Simulation summary

SnPbSi2Se6 in P312, trigonal by rVV10 -> Hill-averaged shear modulus G_H 8.91 GPa, E_Hill 23.91 GPa, elastic constant C11 70.46 GPa, elastic constant C12 27.00 GPa, elastic constant C13 7.34 GPa, elastic constant C33 30.13 GPa
ordered InGa0.5Al0.5O3 in P-6m2, hexagonal by DFT (PBEsol) -> Hill-averaged shear modulus G_H 82.84 GPa, E_Hill 217.2 GPa, elastic constant C11 288.5 GPa, elastic constant C12 153.5 GPa, elastic constant C13 136.0 GPa
yttrium cobalt palladium carbide (Y2CoPdC) in P4/mmm, tetragonal by PET-OMat-S (machine-learned potential) -> Hill-averaged shear modulus G_H 50.85 GPa, E_Hill 132.5 GPa, elastic constant C11 203.0 GPa, elastic constant C12 53.25 GPa, elastic constant C13 46.92 GPa, elastic constant C33 325.9 GPa
Ga2AlP2Sb in I-4m2, tetragonal by PET-OMat-S (machine-learned potential) -> Hill-averaged shear modulus G_H 37.43 GPa, E_Hill 94.01 GPa, elastic constant C11 122.2 GPa, elastic constant C12 25.12 GPa, elastic constant C13 47.01 GPa, elastic constant C33 95.28 GPa
ordered MgSe0.125Te0.875 in P3m1, trigonal by PET-OMat-S (machine-learned potential) -> Hill-averaged shear modulus G_H 12.30 GPa, E_Hill 33.03 GPa, elastic constant C11 53.06 GPa, elastic constant C12 29.20 GPa, elastic constant C13 23.71 GPa, elastic constant C33 55.64 GPa
calcium magnesium bismuth nitride (CaMg3Bi2N6) in P1, triclinic by DFT (PBEsol) -> Hill-averaged shear modulus G_H 41.14 GPa, E_Hill 108.5 GPa, Poisson's ratio (Hill) 0.319, polycrystalline longitudinal sound velocity 5.270 km/s, transverse acoustic velocity v_T in polycrystalline form 2.717 km/s
CaLaCoNi in Amm2 by PET-OMat-S (machine-learned potential) -> Hill-averaged shear modulus G_H 19.24 GPa, E_Hill 49.84 GPa, Poisson's ratio (Hill) 0.295, polycrystalline longitudinal sound velocity 3.463 km/s, transverse acoustic velocity v_T in polycrystalline form 1.866 km/s, elastic Debye temperature θ_D 220.4 K
lithium magnesium phosphide (LiMgP) in R-3m, rhombohedral by PET-OMAD-S (machine-learned potential) -> Hill-averaged shear modulus G_H 36.98 GPa, E_Hill 87.97 GPa, elastic constant C11 103.3 GPa, elastic constant C12 27.94 GPa, elastic constant C13 18.65 GPa, elastic constant C33 89.77 GPa
Mg-Hf-Ir-Zn compound MgHfIrZn in F-43m, cubic by SevenNet-0 (machine-learned potential) -> Hill-averaged shear modulus G_H 12.93 GPa, E_Hill 37.51 GPa, elastic constant C11 155.2 GPa, elastic constant C12 112.0 GPa, elastic constant C44 9.04 GPa, Poisson's ratio (Hill) 0.451
cadmium silver chloride (CdAgCl3) in P-31m, trigonal by SevenNet-0 (machine-learned potential) -> Hill-averaged shear modulus G_H 4.13 GPa, E_Hill 11.33 GPa, elastic constant C11 40.96 GPa, elastic constant C12 24.84 GPa, elastic constant C13 6.20 GPa, elastic constant C33 12.27 GPa
ordered Zn0.8Cd0.2S0.4Te0.6 in Cm, monoclinic by PET-MAD-S 1.6 (machine-learned potential) -> Hill-averaged shear modulus G_H 24.54 GPa, E_Hill 63.69 GPa, Γ-point frequency of the computational cell's topmost phonon branch 301.1 cm⁻¹, energy relative to the composition-weighted average of Cd5S2Te3 and Zn5S2Te3 in their Imm2 forms -2.270 meV/atom, Poisson's ratio (Hill) 0.298, polycrystalline longitudinal sound velocity 4.022 km/s
strontium thorium bromide (SrThBr6) in C2/m, monoclinic by PET-MAD-S 1.6+D3(BJ) (machine-learned potential) -> Hill-averaged shear modulus G_H 7.65 GPa, E_Hill 19.52 GPa, Poisson's ratio (Hill) 0.276
FrBrCl in C2/m, monoclinic by PET-MAD-S 1.6+D3(BJ) (machine-learned potential) -> Hill-averaged shear modulus G_H 8.04 GPa, E_Hill 21.12 GPa, Poisson's ratio (Hill) 0.314, polycrystalline longitudinal sound velocity 2.499 km/s, transverse acoustic velocity v_T in polycrystalline form 1.303 km/s, elastic Debye temperature θ_D 127.4 K
Cu-Ni-Co compound CuNiCo4 in F-43m, cubic by MACE-MPA-0 (machine-learned potential) -> Hill-averaged shear modulus G_H 73.97 GPa, E_Hill 197.6 GPa, elastic constant C11 275.3 GPa, elastic constant C12 163.3 GPa, elastic constant C44 89.09 GPa, Poisson's ratio (Hill) 0.336
SnSi8C in R3m, rhombohedral by PET-OMat-S (machine-learned potential) -> Hill-averaged shear modulus G_H 41.43 GPa, E_Hill 106.1 GPa, elastic constant C11 126.7 GPa, elastic constant C12 44.56 GPa, elastic constant C13 53.35 GPa, elastic constant C33 183.8 GPa
Nb5MoC3N3 in P3m1, trigonal by PET-OMAD-S (machine-learned potential) -> Hill-averaged shear modulus G_H 163.9 GPa, E_Hill 416.4 GPa, elastic constant C11 527.2 GPa, elastic constant C12 201.3 GPa, elastic constant C13 173.6 GPa, elastic constant C33 571.1 GPa